We ran PBEsol on a sheet of Bi2GeSeTe3 (bilayer, 0° twist, Se atop Te) (remark: doubtful: it includes the strain energy of another functional's geometry) and found that its bilayer binding energy is 0.104 J m⁻².
When a sheet of Bi2Te3 (bilayer, 180° twist, Te on top of Te) is calculated with SevenNet-l3i5+D3(BJ) (machine-learned potential), the bilayer binding energy is 0.216 J m⁻².
When a sheet of GaTe (two monolayers stacked with a 180° twist, tellurium over hollow sites) is calculated with PET-OMat-S+D3(BJ) (machine-learned potential), the bilayer binding energy is 0.295 J m⁻².
When a sheet of CdCl2 (two layers, parallel, Cl over Cl) is calculated with rev-vdW-DF2, the bilayer binding energy is 0.113 J m⁻².